Computed values

Formula & Symmetry & System & Functional & Remark & Result \\
\hline
low-density a-InGaZnO$_4$ (ρ = 5.53 g/cm³) & - & In atom (with a share of the trapped electrons; neighbours O at 2.15, 2.15, 2.27 and 2.45 Å; nearest metal In at 2.97 Å; 3.25 Å from the defect) at interstitial H (charge -1; as a hydroxyl; nearest metals Ga at 2.4 Å, In at 2.6 Å, In at 2.7 Å, Ga at 2.7 Å and Ga at 2.9 Å) & r2SCAN & a learned potential made the glass; metals trap two of the electrons, and in HSE06 such forms are almost never as stable as charge +1 & gain of s electrons in the atom's sphere (relative to the same atom without the defect) 0.17 \\
perovskite modification of BaTiO$_3$ & - & (110) film clamped to the lattice of SrRuO3, space group Amm2, pseudocubic axes a ≤ b & PBEsol & not checked against measurements; the cell is polar, so this may be a frozen ferroelectric's response & ionic polarization from formal charges 20.4 μC/cm² \\
Si(111), with one H on each top Si atom & - & etch step F2(g) → F (on a further Si) + F (on the site's own Si), with the surface's Si-Si (the named bond) and Si-Si parted (the first reaction of F2 near the Si-Si back bond of (*Si)2SiF2; once the site has reacted with 1 HF), 1.15 nm² cell & r2SCAN+rVV10 & not checked against measurements & adsorption energy before reaction (negative if bound) -0.11 eV; reaction energy (from the separated reactants to the product) -6.14 eV \\
interstitial H in amorphous In-Ga-Zn-O with an In:Ga:Zn atomic ratio of 1:3:2 & - & 168-atom model no. 2 & DD-PBE0 + transition-state theory with r2SCAN prefactors & a learned potential made the glass; the activation energy is too high, to judge by measurements & log10 of the defect's diffusivity in cm²/s (charge +1, at 100 °C) -19.3; log10 of the defect's diffusivity in cm²/s (charge +1, at 200 °C) -15.3; log10 of the defect's diffusivity in cm²/s (charge +1, at 300 °C) -12.8; log10 of the defect's diffusivity in cm²/s (charge +1, at 400 °C) -11.0 \\
substitutional Mo at a lattice site 0.7 Å below the stepped Rh(211) surface & - & - & BEEF-vdW on rescaled rev-vdW-DF2 geometries & the same calculation in rev-vdW-DF2 missed its lab check on pure metals & substitution energy (Mo taken from solid Mo, Rh returned to solid Rh) -0.61 eV; segregation energy (from the like site 4.5 Å deep, negative if this site is favored) 0.19 eV \\
bare W(110) surface & - & reaction Mo(CO)6 → Mo(CO)5* + CO* at a full inhibitor layer of methanethiol (bound by MeSH → CH3S* + ½ H2; 8.1 per nm²), 1.48 nm² of surface per supercell & r2SCAN+rVV10 & not checked against measurements; other bonds change too; the inhibitors move aside, over an unknown barrier & reaction energy (from the separated reactants to the adsorbed products) 1.36 eV \\
an isolated pair of neutral Ar and Y atoms & - & lowest electronic state found, the interaction energy over the bare nuclei's repulsion & scalar-relativistic r2SCAN & not checked against measurements & screening function (0.6 Å apart) 0.0448; screening function (0.7 Å apart) 0.0329; screening function (0.8 Å apart) 0.0246; screening function (0.9 Å apart) 0.0183; screening function (1 Å apart) 0.0135; screening function (1.1 Å apart) 0.0101 \\
a-Al$_2$O$_3$ with OH coverage of 7.2 nm⁻² & - & surface Al atom (bonded to 5 O, and to N of the adsorbate; 1.9 Å below the adsorbate-free surface's top heavy atom) beside reacted Al(NMe2)3 (turned into C6H19AlN3 (with H from the slab, on Al and O)), adsorbed at an areal density of 0.90/nm² & r2SCAN+rVV10 & one small patch, and a learned potential made the glass; the surface is metastable, as it has a lower form; other products may be lower & shortest bond length Al-O 1.83 Å; longest bond length Al-O 2.12 Å; bond length Al-N (to the adsorbate) 2.10 Å \\
cubic copper (Cu) & Fm$\bar{3}$m & under (001)[110] shear, all other stress components relaxed & r2SCAN & - & lowest phonon frequency (over a small supercell's wavevectors without the translations, negative if imaginary, at 10.5% shear strain) 2.16 THz; lowest phonon frequency (over a small supercell's wavevectors without the translations, negative if imaginary, at 14% shear strain) 1.54 THz \\
amorphous HfO$_2$ with 6.7×10¹⁴ OH/cm² & - & HfCl4 adsorbed on a full inhibitor layer of acetic acid (bound by AcOH + OH* → C2H3O2* + H2O; 6.7 per nm²), less one molecule per cell,, 1.19 nm² surface unit cell, gas-phase pressure of 10 Pa & transition-state theory on rev-vdW-DF2//r2SCAN+rVV10 & not checked against measurements; one patch of a glass that a learned potential made; with estimated vibrations & log10 of the equilibrium fractional coverage by the intact molecule, ignoring reactions (250 °C) -0.9 \\
free-standing (011) slab of monoclinic (P21/c) Hf$_{0.5}$Zr$_{0.5}$O$_2$ with 8 cation layers & - & clean slab, biaxial strain ε = +1.5%, Hf planes alternating with Zr planes & r2SCAN+rVV10 & not checked against measurements & mean bond length in cation layer 1 (counted from the face with the higher vacuum level) 2.068 Å; mean bond length in cation layer 2 (counted from the face with the higher vacuum level) 2.133 Å; mean bond length in cation layer 3 (counted from the face with the higher vacuum level) 2.134 Å; mean bond length in cation layer 4 (counted from the face with the higher vacuum level) 2.142 Å; mean bond length in cation layer 5 (counted from the face with the higher vacuum level) 2.142 Å; mean bond length in cation layer 6 (counted from the face with the higher vacuum level) 2.136 Å \\
SiH$_4$/a-SiO$_2$ (dried surface, strained exposed Si, 1.4 free OH nm⁻²) & - & intact molecule, surface coverage 0.69 nm^-2 & ωB97M-V//r2SCAN+rVV10 & the same calculation in r2SCAN+rVV10 missed its lab check; one small patch, and a learned potential made the glass; the surface is metastable, as it has a lower form; at best metastable, as a reacted form is lower in r2SCAN+rVV10 & adsorption energy (negative if bound) -0.31 eV \\
one Ga atom on a substrate-free 1H-NbS$_2$ single layer with an isolated S vacancy in the upper atomic plane of S & - & adsorbed from above, 47-atom sheet supercell & rev-vdW-DF2 & - & work function (on the atom's side) 5.61 eV \\
tetragonal titanium trialuminide (TiAl$_3$) & I4/mmm & solute Li atoms, element-rich limits at μ$_i$ = μ$_i$(pure element) or where a vacancy formation energy reaches zero, other compounds neglected & PBEsol on r2SCAN geometries & the same calculation in r2SCAN missed its lab check; this route is in doubt & equilibrium activation energy of diffusion by Al vacancies, from its most stable site (Ti-rich) 2.82 eV; equilibrium activation energy of diffusion by Al vacancies, from its most stable site (Al-rich) 4.59 eV \\
binding of the C$_2$H$_3$O$_3$⁻ anion to [Ni(H$_2$O)$_6$]²⁺ yielding [Ni(C$_2$H$_3$O$_3$)(H$_2$O)$_4$]⁺ + 2 H$_2$O in water & - & ligand, in any protonation state: glycolate & PBE0-D3(BJ)/SMD//B3LYP-D4 with 12 explicit outer waters & the same calculation in ωB97M-V/SMD missed its lab check; the method's mean absolute error on like measurements is 2.2 log units & log10 of the binding constant at 25 °C 9.1 \\
amorphous Al2O3 on amorphous InGa3Zn2O8 & - & O atom (bonded to 1 H at 0.98 Å, 1 Ga at 1.84 Å and 1 Zn at 1.99 Å; bonded to the added H; 1.7 Å into the amorphous InGa3Zn2O8 from the interface) at a Ga vacancy with added 2 H (charge -1; 2.4 Å into the amorphous InGa3Zn2O8 from the interface) in a stack & HSE06 ΔSCF & atoms' shifts narrowly missed their lab check; one small model of the interface; includes a wider rearrangement of the stack & core-level O 1s binding-energy shift (relative to the mean line inside the amorphous InGa3Zn2O8 without the defect) 0.30 eV \\